Simulation summary

Calculations on Mg2Al2S3Te2 [P-3m1] with LDA yield a ΔHf of -1.1 eV per atom.